First-principles data

formula, symmetry, case, functional, E_vac − EF [eV]
HfPt5Al(001) surface, "P4/mmm, #123", -, DFT-r2SCAN, 4.56
Fe4Co, I4/mmm, (103) surface, DFT-r2SCAN, 4.36